Calculated properties

r2SCAN run on FePSe [P21/c] finished: volume per atom = 14.4 Å³/atom
r2SCAN run on Sc4Pt7Ga6 [R-3m, #166] finished: computed electronic band gap = 0.00 eV
HSE06 run on Mg2PCl [R-3m, #166] finished: computed direct band gap = 1.97 eV
HSE06 run on Na2BiSb [P21/c] finished: computed electronic band gap = 0.56 eV